formula	case	theory	remark	initial-state part of BE(N 1s) − BE(substrate N 1s) [eV]
clean (100)-oriented TiN surface	N atom (in C2H6N; bonded to 2 C, and to Ti of the surface) of the adsorbed product of the step Hf(NMe2)4 → Hf(NMe2)3* + NMe2*, adsorbed at a surface density of 0.86 × 10¹⁴ per cm²	r2SCAN ΔSCF on r2SCAN+rVV10 geometries	its lab check passed, but had no case like this; the program warned about the relaxation's electronic state; the product may have lower forms	-0.26